Computed values

BLYP gives LaInOSe₂ (1 0 1) (#129) (film thickness 7.8 Å) an ionization potential of 3.71 eV.

mTASK predicts that a neutral Al monovacancy in NaTl₂AlF₆ (#225) (periodic cell with 40 atoms) has a net spin moment of the cell of 1 μB and a largest spin moment on one atom of 0.462 μB.

DFT-PBEsol gives MgTl2SiTeSe3 (Cm) a bulk modulus of 27 GPa.

DFT-r2SCAN gives a neutral Ir-on-Y antisite in YIrSi (#62) (24 atoms per supercell, pure elements as reference) a formation energy of 2.28 eV.